Simulation summary

Task: estimate the DFT-PBEsol result for KMgCuSe2 (P2/c) (at 6 GPa).
Answer: volume 21.2 Å³/atom

Q: What does PET-OMAD-S (machine-learned potential) give for MgZnSi (P-62m, hexagonal)?
A: The lowest optical phonon at the zone centre (negative if imaginary) is 103.8 cm⁻¹.

Task: estimate the DFT-PBEsol result for NaLiBe2Bi2 (P-3m1, trigonal) (remark: without LO-TO splitting).
Answer: highest zone-center phonon frequency 433 cm-1

Task: estimate the DFT-r2SCAN result for RhIr2 (P-3m1).
Answer: resistivity from phonons at 300 K (in the basal plane) 5.077 μΩ cm, resistivity from phonons at 300 K (along c) 5.607 μΩ cm, electron-phonon coupling constant λ 0.395 and electrons' mean free path at 300 K 8.332 nm

Task: estimate the DFT-r2SCAN result for CrFeCoSi (F-43m, cubic) (remark: doubtful).
Answer: density of states within about 0.2 eV of the Fermi level 0.451 states/eV per atom, mean Fermi velocity 2.416 10⁵ m/s, spin polarisation near the Fermi level 90.36 % and largest spin moment on one atom 2.873 μB

Q: What does optB88-vdW give for HfZrSe2Te2 (Cm, monoclinic) (-1.5% (100) biaxial strain)?
A: The density of states within about 0.2 eV of the Fermi level is 0.209 states/eV per atom.

Task: estimate the DFT-r2SCAN result for TlCoCl3 (P63/mmc) (-0.8% biaxial strain in the (10-10) plane) (remark: doubtful: the cells may be in different spin or electronic states, so their differences needn't come from the stated change).
Answer: calculated band gap 0.56 eV

Task: estimate the EAM (force field) result for TiAg2Au (I4/mmm).
Answer: lowest optical phonon at the zone centre (negative if imaginary) 95.91 cm⁻¹

Task: estimate the SOGGA11-X result for SrAgO2 (C2/m, monoclinic) (+1.2% [001] uniaxial strain).
Answer: calculated band gap 3.30 eV

Task: estimate the evGW0@PBEsol result for BeCN2 (I-42d).
Answer: calculated smallest direct gap 7.053 eV

Task: estimate the DFT-PBEsol result for BaSr2CaSe2S2 (P2/m, monoclinic).
Answer: static dielectric constant 15.5

Task: estimate the PET-MAD-S 1.6 (machine-learned potential) result for ZnSn4Se5 (I4, tetragonal).
Answer: lowest optical phonon at the zone centre (negative if imaginary) -31.79 cm⁻¹

Task: estimate the r2SCAN-L result for ordered YSe0.75S0.25 (Pm-3m, cubic).
Answer: volume 23.1 Å³/atom

Q: What does mBEEF give for BaOBr (C2/m, monoclinic) (remark: doubtful)?
A: The mean electron effective mass is 1.25 m_e.

Task: estimate the DFT-HSE06 result for Sr3BiBr3 (Pm-3m, cubic).
Answer: mean electron effective mass 0.33 m_e

Task: estimate the DFT-PBEsol result for RuCo4Al5 (P4/mmm, tetragonal) (remark: without LO-TO splitting).
Answer: highest zone-center phonon frequency 419 cm-1

Q: What does DFT-PBEsol give for In3AlAsSb3 (Amm2)?
A: The elastic Debye temperature is 220.3 K.

Q: What does PET-MAD-S 1.6 (machine-learned potential) give for Be2CdZnSe4 (R3m)?
A: The volume is 21.3 Å³/atom.

Task: estimate the r2SCAN+D3(BJ) result for Sr2H4SeS3 (Cm) (-2% uniaxial strain along [001]) (remark: without LO-TO splitting).
Answer: highest zone-center phonon frequency 2685 cm-1

Q: What does DFT-HSE06 give for layered LCO (R-3m, rhombohedral) (+2.4% [1-100] uniaxial strain)?
A: The calculated band gap is 4.13 eV.

Q: What does DFT-HSE06 give for HgCdZn2Se4 (Pmm2, orthorhombic)?
A: The calculated smallest direct gap is 1.270 eV.

Q: What does DFT-PBEsol give for MgAg2SiTe4 (I-42m)?
A: The formation energy is -0.22 eV/atom.

Q: What does WC give for zinc-blende Si0.5Ge0.5 (+3.6% (111) biaxial strain, out-of-plane dimension fixed) (remark: doubtful: the gap is so narrow that the bands may be crossed or inverted)?
A: The calculated band gap is 0.06 eV.
Experiment gives Si0.5Ge0.5 (alloy, amorphous) an optical gap of 1.45 eV (film, hydrogenated a-Si,Ge:H, about 50 at.% Ge, glow discharge, Tauc plot).

Task: estimate the HSE06+D3(BJ) result for HfSn3S3Se5 (P3m1).
Answer: volume 23.4 Å³/atom